Simulation summary

r2SCAN+rVV10 predicts that the reaction O-[C3H9Si]* + AlMe2(OiPr) → O-AlMe(OiPr)* + [C3H9Si]Me (AlMe2(OiPr) = isopropoxodimethylaluminium) at a full inhibitor layer of (dimethylamino)trimethylsilane (bound by SiMe3(NMe2) + H* → SiC3H9* + C2H7N; 2.8 per nm²) on amorphous SiO2 with 4.1×10¹⁴ OH/cm² (1.45 nm² cell) (remark: not checked against measurements; one patch of a glass that a learned potential made; the slab has a lower form) has a transition-state energy (relative to the separated reactants) of 0.96 eV, an activation barrier (from the adsorbed state) of 1.63 eV, a reaction energy (from the separated reactants to the adsorbed products) of -1.01 eV and a reaction energy (from the separated reactants to the separated products) of -0.54 eV.